Simulation summary

compound & space group & system & theory & remark & computed electronic band gap [eV] & lab value \\
\hline
Cu$_{6}$Pd$_{2}$Au$_{3}$Pt & I4mm & - & r²SCAN & - & 0.00 & - \\
Hf$_{2}$CSi & P6$_{3}$/mmc & - & OFR2 & - & 0.00 & - \\
Ga$_{4}$In$_{2}$As$_{3}$Sb$_{3}$ (10$\bar{1}$0) & P31m & 19.1 Å thick layer & HISS+SOC & - & 0.98 & - \\
InPdGd & P$\bar{6}$2m & - & r²SCAN & - & 0.00 & - \\
Ga$_{3}$AlAu$_{2}$Cu$_{2}$Zr$_{4}$ & Cmm2 & - & r2SCAN0 & doubtful: the k-mesh, or the interpolation on it, may be too coarse & 0.40 & - \\
Sn$_{4}$Pt$_{2}$Rh & R$\bar{3}$m & - & HSE06 & - & 0.00 & - \\
Hg2SeTe & Pmn21 & (100) surface, 4.5 Å film & r²SCAN & - & 1.47 & - \\
Pb$_{5}$Se$_{2}$Te$_{3}$ (100) & Immm & 6.7 Å thick layer & PBEsol & doubtful: the cells may differ in a second way, such as a distortion that only some of them made, so their differences needn't come from the stated change & 0.28 & - \\
GaKH$_{2}$ (001) & Cmcm & 18.0 Å thick layer & HSE06 & doubtful: the gap is so narrow that the bands may be crossed or inverted & 0.07 & - \\
GaY$_{2}$Si$_{2}$ & Immm & - & HSE06 & - & 0.00 & - \\
SnAg$_{5}$Sc$_{6}$ & - & film with its surfaces parallel to the (001) planes, t$_{film}$ ≈ 7 Å, surface ∥ parent {110}_cubic, outermost Ag → Cu & HSEsol & - & 0.00 & - \\
Cd$_{3}$MgTe$_{4}$ & P$\bar{4}$3m & - & PBEsol & - & 1.06 & - \\
Be2SnSiSb4 & I-4 & - & PBEsol0 & - & 1.07 & - \\
KInS & Cmcm & (001) surface, 6.0 Å film & HISS & - & 2.18 & - \\
ScCuOS & P4/nmm & (101) surface, 6.6 Å film & HISS & doubtful: the cells may differ in a second way, such as a distortion that only some of them made, so their differences needn't come from the stated change & 2.53 & - \\
Al$_{4}$Cu$_{2}$Fe (101) & I4/mmm & 7.6 Å thick layer & HSE06 & - & 0.00 & - \\
Ti2C & - & (100) film, about 10 Å thick, with Zr for the outermost Ti & PBEsol & - & 0.00 & - \\
SnNi$_{2}$Ce$_{2}$ (001) & Immm & 3.9 Å thick layer & PBEsol+SOC & - & 0.00 & - \\
Ag$_{2}$GeS$_{2}$Se (100) & Cmc2$_{1}$ & 11.8 Å thick layer & HSE12s & - & 2.16 & - \\
chalcopyrite-ordered GaInAs$_{2}$ & - & - & PBEsol+D3(BJ) & - & 0.00 & Ga0.5In0.5As (alloy, F-43m): band gap = 0.72 eV (polycrystal, 300 K, direct, n = 5e16 to 2.5e18 cm-3, photoconductivity) \\
AuYO$_{2}$ & R$\bar{3}$m & - & r2SCAN+D3(BJ) & - & 3.00 & - \\
TaFeSi & Pnma & (100) surface, 6.1 Å film & r²SCAN & - & 0.00 & - \\
FeMn$_{5}$ & - & film with its surfaces parallel to the (010) planes, film thickness ~11 Å & HISS & - & 0.00 & - \\
Sc$_{6}$GeS$_{5}$ (010) & C2/m & 16.5 Å thick layer & r2SCAN+SOC & - & 0.00 & - \\